With DFT (r2SCAN), we obtain for the (100) surface of HfZr2TiO8 (space group Imm2) (10.1 Å film) (remark: doubtful: a label or description may not fit the structure that was computed) an average nearest-neighbour interatomic distance of 1.980 Å, a distance between the top and bottom atomic planes of the slab of 9.308 Å and a shortest nearest-neighbor distance of 1.786 Å.